* BaO$_2$ in I4$_1$/amd: PBEsol theoretical energy band gap 0.00 eV
* fluorite CdF$_2$: PBE0@PBE theoretical energy band gap 5.94 eV [lab value: band gap 8.0 eV (approximate value)]
* Cu$_2$ZnSnO$_4$ in P4mm, at 1 GPa: PBE+D3(BJ) theoretical energy band gap 0.00 eV
* VIrSi in F$\bar{4}$3m: WC theoretical energy band gap 0.15 eV
* ZrSF$_2$ in P4/mmm: HSE06 theoretical energy band gap 2.07 eV
* Pt2Si3 in P63/mmc: revPBE theoretical energy band gap 0.00 eV
* Cs$_2$ZnBr$_4$ in Pnma, +1.5% [010] uniaxial strain: PBE theoretical energy band gap 3.84 eV
* TiW$_2$CN$_2$ in P$\bar{6}$m2: LDA theoretical energy band gap 0.00 eV
* Y$_2$InN$_3$ in C2/c: PBE0@PBE theoretical energy band gap 2.82 eV
* kyanite (Al$_2$SiO$_5$), +1.5% [001] uniaxial strain: HSE06@PBE theoretical energy band gap 7.61 eV [lab value: unstrained Al2SiO5 (kyanite, P-1): band gap 9.4 eV (300 K, normal-incidence specular reflectance)]
* ordered W$_{0.5}$Mo$_{0.5}$N in P$\bar{6}$m2, +2% (0001) biaxial strain: PBE theoretical energy band gap 0.00 eV
* CrW3C2N2 in Fmm2, +2.4% biaxial strain in the (001) plane, other dimensions held: WC theoretical energy band gap 0.00 eV
* zinc-blende ZnS in F-43m: RPBE theoretical energy band gap 2.19 eV [lab value: band gap 3.6 eV (β, 0 K)]
* KBiTi2O6 in P4/mmm, at 5 GPa: r²SCAN theoretical energy band gap 2.29 eV [lab value: K0.5Bi0.5TiO3 (alloy, P4mm) at ambient pressure: optical gap 3.01 eV (ceramic, direct, (αhν)^2 plot, UV-visible Tauc plot)]
* RhAl$_3$ in P$\bar{6}$m2: r²SCAN theoretical energy band gap 0.00 eV
* ordered Zn$_{0.5}$Cd$_{0.5}$WO$_3$ in R32, -4.5% (0001) biaxial strain: RPBE theoretical energy band gap 0.00 eV